Simulation summary

## monoclinic hafnium(IV) oxide (P21/c, no. 14), tantalum-sulfur pair (Ta_Hf–S_O), charge -1, spin 1, on the O site with 3 Hf at a mean 2.08 Å, about C1 symmetry, nucleus: O with 3 Hf at 2.12 to 2.24 Å and 1 Ta at 2.24 Å, 2.24 Å from the atom with the most spin
HSE06 results
oxygen-17 hyperfine interaction tensor eigenvalue closest to zero: 1.47 MHz
intermediate-magnitude principal value of the ¹⁷O hyperfine tensor: -2.58 MHz
¹⁷O HFC principal value A_ii (greatest in magnitude): 5.00 MHz
core spin-polarisation contribution to A_iso(¹⁷O): 1.25 MHz

## corundum (aluminum(III) oxide), silicon-germanium pair (Si_Al–Ge_Al), charge +1, spin 1/2, about C1 symmetry, nucleus: O with 3 Al at 1.85 to 1.97 Å and 1 Ge at 1.94 Å, 1.94 Å from the atom with the most spin
HSE06 results
remark: this charge is never the stable one
oxygen-17 hyperfine interaction tensor eigenvalue closest to zero: -115 MHz
intermediate-magnitude principal value of the ¹⁷O hyperfine tensor: -115 MHz
¹⁷O HFC principal value A_ii (greatest in magnitude): -174 MHz
core spin-polarisation contribution to A_iso(¹⁷O): 14.2 MHz

## baddeleyite (zirconium(IV) oxide), technetium replacing zirconium (Tc_Zr), charge -3, spin 1, about C1 symmetry, nucleus: O with 1 Tc at 1.98 Å and 2 Zr at 1.99 to 2.11 Å, 1.98 Å from the atom with the most spin
HSE06 results
remark: this charge is never the stable one; the ground state is unsure
oxygen-17 hyperfine interaction tensor eigenvalue closest to zero: -3.86 MHz
intermediate-magnitude principal value of the ¹⁷O hyperfine tensor: 4.19 MHz
¹⁷O HFC principal value A_ii (greatest in magnitude): -7.63 MHz
core spin-polarisation contribution to A_iso(¹⁷O): 4.32 MHz

## hafnium zirconate (Pc, no. 7), tungsten-aluminum pair (W_Hf–Al_Zr), polar orthorhombic phase, Hf and Zr in alternate (001) planes, charge -2, spin 3/2, about C1 symmetry, nucleus: O with 1 Hf at 2.10 Å, 1 W at 2.10 Å and 1 Zr at 2.11 Å, 2.1 Å from the atom with the most spin
HSE06 results
oxygen-17 hyperfine interaction tensor eigenvalue closest to zero: -0.19 MHz
intermediate-magnitude principal value of the ¹⁷O hyperfine tensor: 1.29 MHz
¹⁷O HFC principal value A_ii (greatest in magnitude): 4.74 MHz
core spin-polarisation contribution to A_iso(¹⁷O): 1.01 MHz